Computed values

h-BN in P63/mmc, Al on B's site next to B on N's site, at the measured lattice, charge -2; r2SCAN meta-GGA (remark: such values missed their lab check, which had only other elements); B 1s binding energy shift relative to defect-free bulk in the initial-state approximation (single atom 1.0 Å from the defect centre): -6.62 eV; initial-state chemical shift of the B 1s binding energy with respect to the defect-free host, averaged over 2 atoms located 1.8 Å from the center of the defect: -2.96 eV; B 1s binding energy shift relative to defect-free bulk in the initial-state approximation (single atom 2.2 Å from the defect centre): -2.31 eV; initial-state chemical shift of the B 1s binding energy with respect to the defect-free host, averaged over 2 atoms located 2.9 Å from the center of the defect: -1.83 eV